{"formula": "clean TiN(100)", "case": "reaction SiMe3(NMe2) → SiMe3* + NMe2* (dissociative adsorption), 1.16 nm² surface cell", "xc": "r2SCAN+rVV10", "d(Si–N) at the TS (bond cleaved) [angstrom]": 1.97, "lower bound on the imaginary vibrational wavenumber of the transition state [1/cm]": 136}